Computed values

We ran hybrid DFT (HSE06) on CrPd2Au6 (C2/m) (remark: not the ground state; doubtful: it includes the strain energy of another functional's geometry) and found that its ΔEf is -0.15 eV atom⁻¹.
We ran MACE-MPA-0 (machine-learned potential) on Ba₂RuAlO₆ (Fm3̄m, #225) (remark: not the ground state) and found that its bulk modulus is 148 GPa.